DFT results

formula	system	theory	remark	site spin magnetisation (Voronoi-cell integration) [electrons]
monoclinic HfO$_{2}$	Ba$_{Hf}$–W$_{Hf}$ complex, charge +1, spin 1/2, about C1 symmetry, nucleus: Hf with 7 O at 1.97 to 2.62 Å, 2.25 Å from the atom with the most spin	DD-PBE0 on HSE06 geometries	a lower, rearranged state exists	-0.013